{"formula": "SrLa2HfO6", "sg": "R3", "case": "neutral Sr vacancy, 40-atom cell", "xc": "HISS", "calculated widest gap near the Fermi level [eV]": 5.001, "calculated gap between filled and empty levels [eV]": 0.171, "net spin moment of the cell [μB]": 2, "largest spin moment on one atom [μB]": 0.430}
{"formula": "hexagonal TiIr3", "sg": "P6_3/mmc", "case": "Mo_Ti, 1/6 substitution", "xc": "PBEsol", "density of states within about 0.4 eV of the Fermi level [states/eV per atom]": 0.738}